Computed values

A substitutional Bi impurity at the Te site (site 2 of 3) in Cd3Mg2Se2Te3 [Cm] (1 in 9) was studied in r2SCAN+D3(BJ), where its theoretical largest gap near EF equals 1.039 eV and its theoretical E_LUMO − E_HOMO equals 0.000 eV.